Simulation summary

SevenNet-l3i5 (machine-learned potential) run on Ni5Pt3Pd6Al2 (space group C2) finished: excess enthalpy over a mechanical mixture of I4/mmm Pt4Pd3Al and I4/mmm Ni4Pd3Al = -15.41 meV atom⁻¹